Crystal	Symmetry	Theory	Remark	Energy of formation [eV per atom]
Pt2CuIn	I4/mmm	MS0	doubtful: it includes the strain energy of another functional's geometry	-0.38
Ba2Pt6GeAs	R-3m	HSE06	doubtful: it includes the strain energy of another functional's geometry	-0.81